Calculated properties

An In atom (neighbours O at 2.12, 2.18, 2.19, 2.28 and 2.50 Å; H at 1.83 Å; nearest metal Ga at 2.92 Å; 1.83 Å from the defect) at interstitial H (charge -1; as H on metal; nearest metals In at 1.8 Å, Zn at 2.0 Å, Zn at 2.4 Å, Zn at 2.5 Å and In at 3.2 Å) in a-InGaZnO$_4$ at a low density of 5.24 g/cm³ was studied in LAK ΔSCF on r2SCAN geometries (remark: not checked against measurements; a learned potential made the glass; usually not the lowest form at this charge; without the cell's charged background, about 0.2 eV higher per unit of positive charge), where its core-level In 3d binding-energy shift (relative to its element's mean in the defect-free film) equals -0.26 eV.